Computed values

formula	space group	case	functional	remark	result
RhPt4Al5(110)	No. 83	9.5 Å slab	HSE06	doubtful: it includes the strain energy of another functional's geometry	surface energy σ 1.77 J/m^2
MnFe2Ga	Immm	(010) surface, 6.0 Å film	HSE06	doubtful	E_vac − E_F 4.45 eV
LaNiAs2	P4/nmm	-	PBEsol+DMFT	-	largest persistent d-electron local moment in the paramagnet 0.111 μ_B; largest equal-time local magnetic moment of any d shell 1.010 μ_B; quasiparticle mass renormalisation 1.230
Ga4Te2SeS	-	V_{Ga} (q = 0) (site 6 of 8) in a sheet, 32-atom supercell	HSE06	-	computed energy gap between occupied and unoccupied states 0.000 eV
In7AlAs5Sb3	No. 6	Si_{As} (site 1 of 5), substitution level 1/10	r2SCAN	-	lattice constant a 7.619 Å; lattice parameter b 4.385 Å; lattice constant c 14.61 Å; average nearest-neighbor distance at the 4-coordinate dopant site 2.578 Å; per-atom volume change ΔV/V_0 -0.370 %
CuGa2PSeS	No. 20	-	r2SCAN	-	computed band gap E_g 0.71 eV
Y6As2PS3	P-1	-	r2SCAN+SOC	-	density of electronic states g(E) within roughly 0.4 eV on either side of the Fermi level 0.309 states/eV per atom
ZrMoCr2C2	No. 99	-	LDA	-	density of electronic states g(E) within roughly 0.4 eV on either side of the Fermi level 0.639 states/eV per atom